Computed values

1. Al1 Cu1 Se4 Sn1 (I-4, tetragonal): mBJ onset of strong absorption (10 per μm) 1.724 eV, reflectance at 589 nm 22.06 %, refractive index at 589 nm 2.590, extinction coefficient at 589 nm 0.636, refractive index at 193 nm 2.290, extinction coefficient at 193 nm 1.901
2. W1 Zr8 (I4/mmm, tetragonal): DFT-PBEsol (remark: without LO-TO splitting) highest zone-center phonon 187 cm⁻¹